Relaxed structures from a DFT study of these cases:
- HfCl4 adsorbed on a full inhibitor layer of butanethiol (bound by BuSH → C4H9S* + ½ H2; 6.1 per nm²) on bare W(110)
- the reaction HfCl4 → HfCl3* + Cl* at a full inhibitor layer of butanethiol (bound by BuSH → C4H9S* + ½ H2; 6.1 per nm²) on bare W(110)
- the reaction [C4H9S]* + HfCl4 → Cl* + [C4H9S]HfCl3 at a full inhibitor layer of butanethiol (bound by BuSH → C4H9S* + ½ H2; 6.1 per nm²) on bare W(110)
- HfCl4 adsorbed on a full inhibitor layer of butanethiol (bound by BuSH → C4H9S* + ½ H2; 6.1 per nm²), less one molecule per cell, on bare W(110)
- the reaction [C4H9S]* + HfCl4 → Cl* + [C4H9S]HfCl3* at a full inhibitor layer of butanethiol (bound by BuSH → C4H9S* + ½ H2; 6.1 per nm²), less one molecule per cell, on bare W(110)
- the reaction HfCl4 → HfCl3* + Cl* at a full inhibitor layer of butanethiol (bound by BuSH → C4H9S* + ½ H2; 6.1 per nm²), less one molecule per cell, on bare W(110)

They can include metastable forms and reference structures, such as a clean host or a free molecule. Learned potentials proposed many of the starting structures, and made any amorphous part.

A slab (C32Cl4H72HfS8W84), relaxed in r2SCAN+rVV10 with the first 42 atoms held:
201
Lattice="12.9382 0 0 -5.9863 11.47 0 0 0 32.5" pbc="T T F"
W 3.862 0.273 6
W 11.586 0.819 6
W 6.373 1.365 6
W 1.159 1.912 6
W 8.883 2.458 6
W 3.669 3.004 6
W -1.545 3.55 6
W 6.179 4.096 6
W 0.965 4.643 6
W 8.69 5.189 6
W 3.476 5.735 6
W -1.738 6.281 6
W 5.986 6.827 6
W 0.772 7.374 6
W 8.497 7.92 6
W 3.283 8.466 6
W -1.931 9.012 6
W 5.793 9.558 6
W 0.579 10.104 6
W -4.635 10.651 6
W 3.09 11.197 6
W 0 0 8.235
W 7.724 0.546 8.235
W 2.51 1.092 8.235
W 10.235 1.639 8.235
W 5.021 2.185 8.235
W -0.193 2.731 8.235
W 7.531 3.277 8.235
W 2.317 3.823 8.235
W 10.042 4.37 8.235
W 4.828 4.916 8.235
W -0.386 5.462 8.235
W 7.338 6.008 8.235
W 2.124 6.554 8.235
W -3.09 7.101 8.235
W 4.635 7.647 8.235
W -0.579 8.193 8.235
W 7.145 8.739 8.235
W 1.931 9.285 8.235
W -3.283 9.832 8.235
W 4.441 10.378 8.235
W -0.772 10.924 8.235
W 3.859 0.275 10.455
W 11.583 0.814 10.483
W 6.376 1.357 10.46
W 1.168 1.913 10.487
W 8.881 2.466 10.463
W 3.682 3.004 10.461
W -1.548 3.559 10.488
W 6.171 4.102 10.461
W 0.957 4.628 10.48
W 8.693 5.187 10.455
W 3.464 5.726 10.497
W -1.744 6.292 10.461
W 5.982 6.825 10.465
W 0.77 7.359 10.497
W 8.488 7.919 10.46
W 3.277 8.457 10.451
W -1.922 9.007 10.461
W 5.8 9.566 10.485
W 0.579 10.1 10.465
W -4.627 10.653 10.463
W 3.093 11.206 10.485
W 7.712 0.554 12.616
W 2.515 1.085 12.62
W 5.018 2.172 12.647
W -0.225 2.678 12.602
W 7.514 3.27 12.644
W 10.032 4.37 12.621
W 4.825 4.929 12.647
W 2.162 6.617 12.614
W -3.1 7.092 12.647
W -0.567 8.196 12.647
W 7.158 8.732 12.615
W -3.281 9.813 12.644
W 4.408 10.322 12.616
W -0.783 10.917 12.65
W 7.337 5.996 12.65
W 4.633 7.625 12.689
W 1.912 9.274 12.689
W 10.209 1.631 12.769
W 2.331 3.804 12.78
W -0.409 5.465 12.78
W 6.957 11.443 12.769
S 0.561 3.976 14.431
S 11.17 0.132 14.478
S 9.062 3.143 14.545
S 4.113 3.471 14.524
S -1.53 6.89 14.524
S 6.379 7.277 14.491
S 0.795 10.661 14.492
S -4.108 11.126 14.545
H 3.81 0.472 15.74
H 6.625 1.26 15.705
H 8.883 5.227 15.747
H 8.283 8.098 15.707
H 5.817 4.628 15.787
H -1.282 8.935 15.787
C 7.162 0.335 15.935
H 8.234 0.546 15.906
C 7.214 8.149 15.934
H 4.616 8.996 15.901
H 6.906 9.196 15.899
H 3.134 9.893 15.895
C 2.745 0.487 15.989
H 2.411 1.528 16.005
C 9.397 4.292 15.991
C 4.76 4.438 15.997
H 10.473 4.485 16.004
H 4.222 5.391 15.986
C -0.969 7.908 15.998
H 0.124 7.865 15.989
C 4.875 11.1 16.246
C 0.53 3.932 16.285
C 4.097 9.815 16.408
H 0.275 1.804 16.466
H -1.226 2.701 16.457
H 1.579 3.958 16.591
H 0.057 4.87 16.586
H 10.344 0.486 16.689
H 5.871 11.04 16.694
C -0.198 2.72 16.837
H 5.077 2.695 17.205
H 7.82 3.477 17.191
H 7.198 6.438 17.223
H -2.667 7.399 17.207
C 6.847 7.476 17.24
H -3.2 10.186 17.195
H -0.342 11.005 17.219
C 0.742 11.172 17.239
C 4.552 3.656 17.277
C 8.901 3.65 17.27
C -1.572 7.366 17.277
H 5.757 7.423 17.333
H 1.196 10.18 17.335
C -3.571 11.217 17.268
H 9.354 2.656 17.378
H 3.49 3.408 17.395
H -1.312 6.307 17.393
H -4.661 11.133 17.371
H 3.621 7.339 17.603
H 2.121 8.245 17.584
C 3.885 9.476 17.88
C 3.102 8.184 18.063
H 4.07 0.526 18.406
H 8.176 0.758 18.427
H 6.608 1.522 18.384
C -0.195 2.741 18.366
H 6.086 4.662 18.406
H 8.769 5.476 18.405
H 8.514 8.216 18.385
H -1.364 9.188 18.408
H 7.11 9.251 18.425
H 4.855 9.395 18.384
H 3.359 10.3 18.376
C 2.986 0.415 18.515
C 7.101 0.546 18.454
C 5.023 4.418 18.512
C 9.202 4.476 18.517
C -1.105 8.129 18.513
C 7.421 8.199 18.454
H 2.591 1.435 18.591
H 10.284 4.63 18.597
H 4.497 5.378 18.563
H -0.011 8.091 18.565
H 12.517 0.61 18.713
H 10.994 1.5 18.706
H 0.844 2.785 18.715
H -0.667 3.67 18.707
C 12.044 1.55 19.006
H 2.949 7.952 19.118
H 7.61 3.62 19.717
H -2.966 10.083 19.723
H 5.338 2.695 19.804
C 4.785 3.638 19.797
C 8.681 3.819 19.789
Cl 1.524 5.572 19.757
H 7.307 6.531 19.841
H -2.786 7.635 19.804
C -1.694 7.565 19.797
C 6.985 7.573 19.772
C -3.321 11.113 19.788
H -0.314 11.142 19.839
C 0.759 11.34 19.772
H 3.727 3.39 19.904
H -1.441 6.508 19.904
H 5.895 7.584 19.865
H 1.274 10.38 19.867
H 9.183 2.865 19.97
H -4.4 11.079 19.965
H 12.075 1.612 20.096
H 7.025 0.488 20.627
H 7.4 8.109 20.627
H 3.129 0.102 20.663
H 5.089 4.209 20.678
H 8.847 4.451 20.663
H -1.321 8.093 20.678
Hf 0.909 4.567 21.749
Cl 1.806 2.447 21.895
Cl -1.385 4.351 21.874
Cl 1.667 5.86 23.499

A slab (C32Cl4H72HfS8W84), relaxed in r2SCAN+rVV10 with the first 42 atoms held:
201
Lattice="12.9382 0 0 -5.9863 11.47 0 0 0 32.5" pbc="T T F"
W 3.862 0.273 6
W 11.586 0.819 6
W 6.373 1.365 6
W 1.159 1.912 6
W 8.883 2.458 6
W 3.669 3.004 6
W -1.545 3.55 6
W 6.179 4.096 6
W 0.965 4.643 6
W 8.69 5.189 6
W 3.476 5.735 6
W -1.738 6.281 6
W 5.986 6.827 6
W 0.772 7.374 6
W 8.497 7.92 6
W 3.283 8.466 6
W -1.931 9.012 6
W 5.793 9.558 6
W 0.579 10.104 6
W -4.635 10.651 6
W 3.09 11.197 6
W 0 0 8.235
W 7.724 0.546 8.235
W 2.51 1.092 8.235
W 10.235 1.639 8.235
W 5.021 2.185 8.235
W -0.193 2.731 8.235
W 7.531 3.277 8.235
W 2.317 3.823 8.235
W 10.042 4.37 8.235
W 4.828 4.916 8.235
W -0.386 5.462 8.235
W 7.338 6.008 8.235
W 2.124 6.554 8.235
W -3.09 7.101 8.235
W 4.635 7.647 8.235
W -0.579 8.193 8.235
W 7.145 8.739 8.235
W 1.931 9.285 8.235
W -3.283 9.832 8.235
W 4.441 10.378 8.235
W -0.772 10.924 8.235
W 6.18 4.092 10.45
W -1.76 6.289 10.446
W 3.867 0.266 10.465
W 11.571 0.829 10.495
W 6.383 1.353 10.466
W 1.163 1.92 10.498
W 8.869 2.45 10.482
W 3.672 2.993 10.461
W -1.549 3.545 10.473
W 0.952 4.639 10.463
W 8.694 5.18 10.46
W 3.465 5.731 10.499
W 5.994 6.823 10.455
W 0.776 7.368 10.473
W 8.496 7.923 10.459
W 3.283 8.459 10.472
W -1.922 9.011 10.46
W 5.789 9.557 10.481
W 0.581 10.106 10.48
W -4.636 10.657 10.469
W 3.093 11.194 10.48
W 2.528 1.071 12.648
W 5.027 2.171 12.602
W 4.858 4.895 12.615
W -0.457 5.438 12.597
W 7.334 6.013 12.612
W 7.154 8.744 12.61
W 1.945 9.259 12.643
W -3.279 9.821 12.644
W 7.743 0.556 12.732
W 10.227 1.595 12.696
W -0.184 2.774 12.692
W 7.537 3.278 12.666
W 10.027 4.413 12.657
W 2.075 6.506 12.669
W -3.077 7.122 12.676
W 4.629 7.601 12.7
W -0.59 8.226 12.665
W 4.48 10.376 12.7
W -0.769 10.911 12.687
W -5.958 11.442 12.684
W 2.341 3.76 12.75
S 4.091 3.488 14.464
S 0.974 4.995 14.479
S 6.414 7.325 14.453
S -4.32 11.042 14.498
S 11.806 1.66 14.586
Cl 2.961 7.77 14.585
S 8.802 3.696 14.684
S -1.665 7.364 14.715
S 0.36 11.452 14.805
Cl 4.992 10.209 15.226
Hf 2.61 10.506 15.294
H 8.919 5.928 15.604
H -2.298 9.521 15.685
H 4.974 1.685 15.792
H 3.292 0.625 15.927
H 1.78 1.565 15.868
H -0.934 3.64 15.933
C 8.398 5.024 15.921
H 7.323 5.195 15.861
H 4.32 5.446 15.872
H 0.8 6.898 15.901
C 2.206 0.566 15.996
H 7.135 9.088 15.953
C 5.906 1.226 16.107
H 6.7 1.975 16.082
C 11.533 2.676 16.113
H 10.454 2.802 16.12
C 4.501 4.383 16.054
C 1.148 5.892 16.129
C 6.936 8.029 16.106
C -1.735 8.661 16.053
H 5.575 4.225 16.183
H -0.693 8.965 16.188
H 2.217 5.932 16.335
H 7.875 7.521 16.317
Cl 8.971 0.826 16.839
H 4.891 8.012 16.8
H 2.637 3.919 17.014
H -0.691 5.325 17.067
C 3.707 3.833 17.218
C 5.891 7.771 17.173
Cl 1.981 9.102 17.197
H -5.337 11.252 17.242
H 11.734 0.924 17.328
H 3.903 2.763 17.323
C 8.816 4.563 17.307
C 0.38 5.304 17.289
H -3.391 8.037 17.279
C -2.299 8.079 17.341
H -3.854 10.327 17.29
C -4.248 11.348 17.264
C -0.94 1.985 17.377
H 8.566 3.503 17.424
H 9.903 4.631 17.397
H 5.883 6.707 17.424
H 4.825 0.041 17.53
C 5.803 0.524 17.451
H 0.148 2.047 17.462
H 0.65 4.256 17.458
H -1.966 7.04 17.453
H 0.546 11.185 17.508
H 6.034 9.661 18.175
H 7.076 5.282 18.334
C 8.164 5.343 18.443
H 3.816 5.619 18.412
H 8.421 6.404 18.37
H 0.344 7.153 18.375
C 6.158 8.601 18.426
C 2.158 0.627 18.527
H 1.773 1.65 18.487
H 7.021 1.918 18.52
H 10.258 2.472 18.518
C 4.047 4.553 18.52
H -2.206 9.901 18.49
H 3.248 0.728 18.551
C 6.046 1.436 18.649
C 11.338 2.601 18.608
H -1.419 3.677 18.613
C 0.657 6.123 18.552
C -1.895 8.859 18.59
H 5.306 2.237 18.689
H 5.128 4.496 18.691
H 1.737 6.174 18.722
H 7.203 8.48 18.737
H -0.803 8.889 18.663
H 4.181 8.348 19.268
H 2.237 3.938 19.537
C 5.225 8.228 19.57
C 3.312 3.972 19.721
H -1.114 5.531 19.653
C 8.56 4.809 19.814
C -0.032 5.577 19.793
H -3.59 8.276 19.817
H -5.384 11.25 19.776
C -4.306 11.414 19.801
C 11.803 2.002 19.924
H 3.64 2.951 19.93
H 8.274 3.759 19.92
H 5.374 7.186 19.868
C -2.497 8.268 19.858
H -3.828 10.444 19.928
H 0.801 11.337 19.94
C 6.029 0.654 19.957
H 11.567 0.936 19.97
H 0.301 4.566 20.036
H 9.641 4.868 19.963
H -2.188 7.232 19.995
H 5.059 0.174 20.118
H -0.057 2.112 20.062
H 5.397 8.855 20.447
H 3.478 4.57 20.619
H 8.081 5.374 20.617
H 1.907 0.546 20.684
H 0.163 6.212 20.66
H -2.193 8.826 20.746
H 6.229 1.3 20.814
H 11.309 2.487 20.769

A slab (C32Cl4H72HfS8W84), relaxed in r2SCAN+rVV10 with the first 42 atoms held:
201
Lattice="12.9382 0 0 -5.9863 11.47 0 0 0 32.5" pbc="T T F"
W 3.862 0.273 6
W 11.586 0.819 6
W 6.373 1.365 6
W 1.159 1.912 6
W 8.883 2.458 6
W 3.669 3.004 6
W -1.545 3.55 6
W 6.179 4.096 6
W 0.965 4.643 6
W 8.69 5.189 6
W 3.476 5.735 6
W -1.738 6.281 6
W 5.986 6.827 6
W 0.772 7.374 6
W 8.497 7.92 6
W 3.283 8.466 6
W -1.931 9.012 6
W 5.793 9.558 6
W 0.579 10.104 6
W -4.635 10.651 6
W 3.09 11.197 6
W 0 0 8.235
W 7.724 0.546 8.235
W 2.51 1.092 8.235
W 10.235 1.639 8.235
W 5.021 2.185 8.235
W -0.193 2.731 8.235
W 7.531 3.277 8.235
W 2.317 3.823 8.235
W 10.042 4.37 8.235
W 4.828 4.916 8.235
W -0.386 5.462 8.235
W 7.338 6.008 8.235
W 2.124 6.554 8.235
W -3.09 7.101 8.235
W 4.635 7.647 8.235
W -0.579 8.193 8.235
W 7.145 8.739 8.235
W 1.931 9.285 8.235
W -3.283 9.832 8.235
W 4.441 10.378 8.235
W -0.772 10.924 8.235
W 6.177 4.093 10.449
W -1.76 6.289 10.448
W 3.868 0.266 10.465
W 11.57 0.83 10.499
W 6.383 1.353 10.467
W 1.162 1.921 10.496
W 8.869 2.448 10.483
W 3.671 2.993 10.459
W -1.551 3.544 10.475
W 0.95 4.639 10.463
W 8.695 5.18 10.458
W 3.464 5.729 10.497
W 5.993 6.823 10.452
W 0.777 7.368 10.473
W 8.496 7.922 10.461
W 3.286 8.46 10.474
W -1.921 9.012 10.463
W 5.79 9.558 10.48
W 0.582 10.106 10.481
W -4.635 10.656 10.47
W 3.094 11.196 10.482
W 2.531 1.077 12.641
W 5.025 2.171 12.604
W 4.851 4.897 12.608
W -0.456 5.433 12.599
W 7.334 6.009 12.611
W 7.153 8.736 12.608
W 1.947 9.261 12.644
W -3.277 9.822 12.646
W 7.744 0.554 12.732
W 10.227 1.593 12.712
W -0.187 2.765 12.693
W 7.526 3.284 12.658
W 10.026 4.41 12.654
W 2.074 6.51 12.667
W -3.078 7.116 12.681
W 4.628 7.601 12.688
W -0.586 8.227 12.666
W 4.485 10.381 12.705
W -0.764 10.916 12.69
W -5.95 11.433 12.675
W 2.333 3.765 12.75
S 4.064 3.47 14.467
S 0.976 5.009 14.485
S 6.427 7.296 14.468
S -4.3 11.081 14.496
S 11.814 1.672 14.611
Cl 2.967 7.768 14.584
S 8.837 3.594 14.666
S -1.673 7.388 14.716
S 0.384 11.458 14.809
Cl 5.011 10.177 15.232
Hf 2.627 10.48 15.3
H 8.022 5.684 15.582
H 4.266 5.536 15.73
H -2.413 9.501 15.705
H 1.814 1.618 15.849
H 5.029 1.718 15.798
H 3.314 0.66 15.926
H -0.941 3.688 15.914
H 0.778 6.905 15.914
H 7.201 9.14 15.866
C 2.226 0.614 15.989
H 5.623 4.431 16.003
C 4.534 4.501 15.956
C 8.695 4.922 15.963
H 9.699 5.351 16.028
C 7.105 8.07 16.036
C -1.756 8.697 16.041
C 5.949 1.237 16.114
H 6.758 1.968 16.099
C -1.408 2.726 16.112
H 10.45 2.845 16.122
C 1.152 5.906 16.135
H 8.104 7.643 16.137
H -0.737 9.088 16.103
H 2.222 5.969 16.325
Cl 9.013 0.785 16.852
H 5.146 7.922 16.911
H 2.767 4.004 17.07
H -0.655 5.298 17.117
C 3.852 3.97 17.2
C 6.188 7.737 17.196
Cl 1.996 9.081 17.202
H -5.336 11.34 17.231
H 4.1 2.914 17.332
H 7.17 4.174 17.298
C 8.252 4.345 17.298
C 0.422 5.295 17.308
H -3.875 10.383 17.292
C -4.246 11.413 17.259
H 11.745 0.994 17.351
C -0.946 2.059 17.389
H 8.699 3.357 17.436
H 6.262 6.668 17.423
H -3.258 7.91 17.379
C -2.177 8.088 17.37
H 4.827 0.076 17.523
C 5.821 0.526 17.453
H 0.139 2.139 17.493
H 0.715 4.25 17.457
H -1.714 7.101 17.48
H 0.537 11.163 17.504
H 6.315 9.619 18.21
H 3.975 5.807 18.314
C 4.249 4.755 18.447
H 8.184 6.222 18.37
H 0.372 7.125 18.44
C 6.507 8.565 18.438
C 2.172 0.683 18.524
H 3.263 0.769 18.548
H 1.801 1.713 18.493
H 10.225 2.519 18.493
H 5.34 4.742 18.546
C 8.634 5.23 18.481
H 9.718 5.391 18.462
H -2.21 9.946 18.459
H 7.102 1.825 18.566
C 11.3 2.678 18.601
H -1.484 3.758 18.596
C 0.722 6.099 18.577
C -1.79 8.944 18.573
H -0.704 9.081 18.583
C 6.092 1.417 18.661
H 5.414 2.273 18.677
H 1.806 6.181 18.701
H 7.576 8.492 18.671
H 4.611 8.223 19.423
H 2.526 4.151 19.614
C 5.679 8.136 19.641
C 3.612 4.201 19.714
C 8.23 4.626 19.819
H -0.983 5.461 19.766
C 0.106 5.501 19.833
H -5.388 11.352 19.78
C -4.303 11.461 19.789
C 11.754 2.092 19.928
H 3.966 3.19 19.929
H 7.149 4.467 19.873
H 5.884 7.095 19.906
H -3.345 8.201 19.895
C -2.261 8.344 19.89
H -3.874 10.463 19.88
C 5.974 0.64 19.966
H 11.512 1.028 19.983
H 8.709 3.656 19.97
H 0.452 4.48 20.006
H 0.689 11.271 19.975
H 4.968 0.23 20.098
H -0.106 2.195 20.067
H -1.805 7.368 20.063
H 5.895 8.753 20.515
H 3.838 4.827 20.58
H 1.956 0.555 20.684
H 8.513 5.275 20.651
H 0.363 6.095 20.713
H -2.004 8.985 20.736
H 6.192 1.272 20.829
H 11.262 2.589 20.768

A slab (C32H72S8W84), relaxed in r2SCAN+rVV10 with the first 42 atoms held:
196
Lattice="12.9382 0 0 -5.9863 11.47 0 0 0 27.5" pbc="T T F"
W 3.862 0.273 6
W 11.586 0.819 6
W 6.373 1.365 6
W 1.159 1.912 6
W 8.883 2.458 6
W 3.669 3.004 6
W -1.545 3.55 6
W 6.179 4.096 6
W 0.965 4.643 6
W 8.69 5.189 6
W 3.476 5.735 6
W -1.738 6.281 6
W 5.986 6.827 6
W 0.772 7.374 6
W 8.497 7.92 6
W 3.283 8.466 6
W -1.931 9.012 6
W 5.793 9.558 6
W 0.579 10.104 6
W -4.635 10.651 6
W 3.09 11.197 6
W 0 0 8.235
W 7.724 0.546 8.235
W 2.51 1.092 8.235
W 10.235 1.639 8.235
W 5.021 2.185 8.235
W -0.193 2.731 8.235
W 7.531 3.277 8.235
W 2.317 3.823 8.235
W 10.042 4.37 8.235
W 4.828 4.916 8.235
W -0.386 5.462 8.235
W 7.338 6.008 8.235
W 2.124 6.554 8.235
W -3.09 7.101 8.235
W 4.635 7.647 8.235
W -0.579 8.193 8.235
W 7.145 8.739 8.235
W 1.931 9.285 8.235
W -3.283 9.832 8.235
W 4.441 10.378 8.235
W -0.772 10.924 8.235
W 3.269 8.454 10.438
W 3.859 0.276 10.46
W 11.577 0.821 10.466
W 6.379 1.356 10.459
W 1.154 1.908 10.508
W 8.87 2.469 10.461
W 3.666 3.001 10.477
W -1.544 3.544 10.472
W 6.173 4.095 10.472
W 0.952 4.635 10.476
W 8.692 5.188 10.474
W 3.467 5.723 10.498
W -1.751 6.281 10.471
W 5.987 6.82 10.47
W 0.778 7.369 10.479
W 8.486 7.919 10.466
W -1.925 9.002 10.461
W 5.789 9.564 10.492
W 0.574 10.092 10.476
W -4.64 10.647 10.472
W 3.087 11.189 10.47
W 7.763 0.555 12.62
W 2.524 1.079 12.637
W 10.213 1.583 12.626
W 5.054 2.155 12.639
W -0.191 2.715 12.648
W 4.848 4.896 12.635
W -0.42 5.391 12.643
W 7.334 6.017 12.638
W 2.136 6.591 12.639
W 7.127 8.727 12.65
W -3.28 9.811 12.61
W 4.433 10.342 12.601
W 7.554 3.262 12.688
W 10.051 4.399 12.673
W -3.081 7.105 12.692
W 4.593 7.614 12.669
W -0.597 8.198 12.663
W 1.912 9.251 12.684
W -0.767 10.928 12.66
W 2.315 3.763 12.77
W 6.95 11.435 12.774
S 11.682 1.326 14.541
S 4.054 3.369 14.491
S 1.148 5.277 14.516
S 6.183 7.298 14.472
S 0.869 10.608 14.48
S -4.262 10.998 14.484
S 8.917 3.573 14.728
S -1.683 7.367 14.728
H -1.229 3.545 15.51
H 7.24 1.232 15.64
H 7.919 5.644 15.553
H 0.959 7.408 15.592
H 6.74 9.356 15.637
H -2.352 9.552 15.606
H 2.061 1.638 15.658
H 4.061 5.421 15.758
H 8.535 0.053 15.947
C 7.451 0.194 15.915
C 2.26 0.597 15.926
C -0.883 2.583 15.898
C 4.543 4.458 15.932
H 5.624 4.593 15.867
C 1.44 6.484 15.921
H 3.342 0.462 16.014
H 0.201 2.624 16.026
C 8.616 4.916 15.973
H 2.514 6.666 15.995
C 6.471 8.36 15.997
C -1.823 8.693 16.02
H 9.58 5.416 16.105
H 4.359 8.63 16.186
H -0.791 8.997 16.217
H 7.324 7.919 16.518
C 5.212 8.391 16.836
H 0.42 0.197 16.933
H 10.264 2.038 16.932
H -0.213 5.687 17.01
H 3.054 3.467 17.108
H 7.154 3.829 17.128
H -3.553 8.03 17.104
H -0.307 11.369 17.091
C 1.491 0.148 17.15
C 11.325 2.179 17.165
C 4.092 3.801 17.22
C 0.837 5.94 17.196
C 0.78 11.263 17.204
C 8.116 4.333 17.283
H 5.02 7.395 17.255
C -2.478 8.152 17.278
H -4.283 10.561 17.349
H 4.687 2.895 17.397
H 0.966 10.2 17.408
H 11.697 1.212 17.523
H 1.338 5.007 17.485
H -2.092 7.145 17.488
H 5.405 10.416 17.499
H 8.805 3.553 17.625
H -1.923 4.156 17.952
H 0.423 7.872 18.019
C 5.295 9.425 17.954
H 7.212 6.123 18.072
H 7.037 1.685 18.19
H 1.489 2.023 18.19
C -1.463 3.215 18.276
H 3.545 5.6 18.256
C 0.925 6.951 18.334
H 3.156 9.543 18.272
H -2.524 10.064 18.284
C 7.24 0.628 18.391
C 1.802 0.99 18.381
H -0.402 3.437 18.434
C 4.192 4.732 18.423
C 7.974 5.392 18.373
H 8.911 5.953 18.449
H 8.328 0.538 18.48
H 2.887 1.028 18.539
H 5.209 5.125 18.499
H 1.972 7.224 18.506
C -2.248 9.028 18.507
H 6.201 9.26 18.549
H -1.178 9.054 18.738
C 4.07 9.403 18.856
H 9.8 2.48 19.443
H 3.985 8.444 19.374
H 0.036 0.364 19.469
H -0.742 6.149 19.461
H -4.099 8.527 19.522
H 5.488 0.304 19.628
C 1.113 0.46 19.631
C 10.851 2.747 19.584
C 0.301 6.433 19.622
H 4.106 10.189 19.614
C 6.575 0.209 19.695
H 2.767 3.682 19.676
C 3.8 4.037 19.72
H 6.745 4.158 19.679
C 7.626 4.802 19.735
C -3.023 8.533 19.721
H 4.435 3.165 19.903
H 0.814 10.635 19.928
H -4.495 10.941 19.894
H 11.365 1.863 19.967
H 0.831 5.548 19.985
H -2.735 7.51 19.977
H 8.448 4.194 20.115
H 10.902 3.521 20.353
H 0.325 7.185 20.414
H 6.915 0.82 20.534
H 1.266 1.119 20.488
H 7.421 5.582 20.472
H 3.892 4.703 20.58
H -2.845 9.157 20.599

A slab (C32Cl4H72HfS8W84), relaxed in r2SCAN+rVV10 with the first 42 atoms held:
201
Lattice="12.9382 0 0 -5.9863 11.47 0 0 0 32.5" pbc="T T F"
W 3.862 0.273 6
W 11.586 0.819 6
W 6.373 1.365 6
W 1.159 1.912 6
W 8.883 2.458 6
W 3.669 3.004 6
W -1.545 3.55 6
W 6.179 4.096 6
W 0.965 4.643 6
W 8.69 5.189 6
W 3.476 5.735 6
W -1.738 6.281 6
W 5.986 6.827 6
W 0.772 7.374 6
W 8.497 7.92 6
W 3.283 8.466 6
W -1.931 9.012 6
W 5.793 9.558 6
W 0.579 10.104 6
W -4.635 10.651 6
W 3.09 11.197 6
W 0 0 8.235
W 7.724 0.546 8.235
W 2.51 1.092 8.235
W 10.235 1.639 8.235
W 5.021 2.185 8.235
W -0.193 2.731 8.235
W 7.531 3.277 8.235
W 2.317 3.823 8.235
W 10.042 4.37 8.235
W 4.828 4.916 8.235
W -0.386 5.462 8.235
W 7.338 6.008 8.235
W 2.124 6.554 8.235
W -3.09 7.101 8.235
W 4.635 7.647 8.235
W -0.579 8.193 8.235
W 7.145 8.739 8.235
W 1.931 9.285 8.235
W -3.283 9.832 8.235
W 4.441 10.378 8.235
W -0.772 10.924 8.235
W 3.864 0.274 10.448
W 8.854 2.472 10.436
W -4.614 10.636 10.444
W 11.579 0.83 10.452
W 6.376 1.351 10.453
W 1.148 1.891 10.491
W 3.656 3.001 10.469
W -1.538 3.557 10.483
W 6.164 4.095 10.457
W 0.948 4.637 10.499
W 8.702 5.189 10.464
W 3.472 5.74 10.488
W -1.737 6.289 10.487
W 5.985 6.823 10.461
W 0.776 7.361 10.478
W 8.505 7.914 10.467
W 3.276 8.471 10.495
W -1.922 9.004 10.46
W 5.795 9.566 10.503
W 0.575 10.091 10.473
W 3.09 11.193 10.474
W 2.542 1.073 12.64
W 10.152 1.668 12.556
W 5.034 2.173 12.634
W 2.321 3.758 12.648
W 4.831 4.912 12.629
W 7.34 5.997 12.615
W 7.18 8.7 12.63
W -3.262 9.812 12.608
W 7.699 0.538 12.655
W -0.228 2.694 12.749
W 7.519 3.263 12.655
W 10.005 4.4 12.674
W -0.382 5.404 12.709
W 2.133 6.519 12.723
W -3.043 7.099 12.706
W 4.656 7.614 12.704
W -0.556 8.198 12.693
W 1.931 9.241 12.667
W 4.489 10.462 12.667
W -0.762 10.93 12.653
W -5.89 11.403 12.708
S 11.43 0.713 14.315
S 4.009 3.417 14.453
S 6.336 7.197 14.474
S -4.232 11.12 14.518
Cl 3.707 9.204 14.559
S 8.831 3.52 14.691
S 0.138 4.092 14.742
S 0.607 10.878 14.698
S -1.678 7.467 14.809
Cl 2.524 6.421 15.19
Hf 0.77 8.064 15.426
H 6.15 1.599 15.546
H -2.496 9.618 15.625
H 7.487 5.283 15.667
H 7.128 9.16 15.721
H 1.564 1.677 15.832
H 11.099 3.131 15.799
H 4.817 5.271 15.809
H 3.204 1.014 15.879
C 6.555 0.717 16.048
C 2.147 0.764 15.987
C 4.663 4.212 16.021
C 8.414 4.799 15.972
H 9.217 5.541 15.959
C 6.937 8.119 15.993
C 11.52 0.294 16.106
C -1.094 3.858 16.119
C -1.934 8.815 16.104
H 5.827 10.712 16.114
H 5.634 3.739 16.184
H -1.573 4.834 16.218
H 7.893 7.634 16.195
H 7.601 0.91 16.288
H -0.96 9.284 16.361
H 12.35 0.897 16.467
H 3.469 11.375 16.536
H 9.948 1.576 16.819
H 2.683 4.262 16.846
C 10.267 0.534 16.911
H 5.016 8.47 16.922
H 4.714 0.218 17.062
C 5.958 7.953 17.138
C 3.694 3.988 17.162
H 5.699 6.894 17.231
Cl 2.02 9.215 17.22
C 1.846 0.06 17.296
C 5.781 0.309 17.288
H 7.442 3.427 17.304
C 8.279 4.132 17.325
Cl 0.19 6.62 17.342
H -5.188 11.22 17.324
H -0.066 2.437 17.383
H 3.665 2.922 17.406
C -0.407 3.476 17.419
H -2.4 7.17 17.405
C -2.549 8.254 17.38
H -3.628 8.427 17.362
H -3.56 10.607 17.352
H 9.171 3.535 17.53
H 0.487 4.09 17.552
H 0.136 10.795 17.613
H 3.963 5.865 18.154
H 5.434 2.208 18.288
H 7.169 5.716 18.256
C 10.558 0.179 18.37
C 6.006 1.287 18.446
H 7.057 1.584 18.443
H 1.663 1.894 18.422
C 4.075 4.803 18.393
H 8.904 5.856 18.446
H 6.739 9.517 18.403
H 4.827 10.587 18.422
C 2.145 0.918 18.523
C 8.077 5.137 18.453
C 6.528 8.445 18.467
H 3.218 1.12 18.565
H 10.771 2.974 18.553
C -1.322 3.664 18.627
H 5.135 4.642 18.629
H -1.74 4.677 18.591
H 7.491 7.959 18.649
H -0.866 8.738 18.617
H 11.447 0.73 18.703
C -1.953 8.846 18.656
H -2.155 9.92 18.702
H 2.535 11.35 19.013
C 9.397 0.459 19.309
H 9.127 1.518 19.302
H 2.164 4.648 19.376
H 4.59 8.568 19.445
C 3.216 4.465 19.602
C 5.587 8.161 19.632
H 0.611 0.084 19.811
C 1.692 0.25 19.814
C 5.68 0.689 19.81
C 7.979 4.481 19.823
H 5.474 7.084 19.781
H 4.632 0.392 19.891
H 3.324 3.414 19.884
H 7.153 3.765 19.859
H -2.216 7.098 19.899
C -2.483 8.158 19.905
H -0.155 2.461 20.011
C -0.619 3.449 19.959
H -3.573 8.227 19.973
H -3.816 10.747 19.95
H 0.298 11.267 19.99
H 8.897 3.938 20.062
H 0.166 4.193 20.109
H 9.649 0.187 20.336
H 3.482 5.076 20.466
H 5.884 1.403 20.611
H 7.815 5.221 20.609
H 5.963 8.591 20.562
H 1.931 0.865 20.684
H -1.319 3.531 20.793
H -2.065 8.601 20.811
